First-principles data

Formula & Space group & Theory & Result \\
\hline
monoclinic Ti$_6$TaAl$_3$ & No. 11 & r2SCAN meta-GGA & states at Fermi level with spin-orbit coupling 0.83 per eV per atom; cohesive energy with spin-orbit coupling 4.89 eV/atom \\
monoclinic NaTl$_2$CrBr$_6$ & No. 14 & r2SCAN+U+rVV10 & field gradient Vzz (Cr) -0.122 ×10²¹ V/m²; field gradient's asymmetry (Cr) 0.38; quadrupole coupling size (Cr) 0.442 MHz; highest NQR line (Cr) 0.226 MHz \\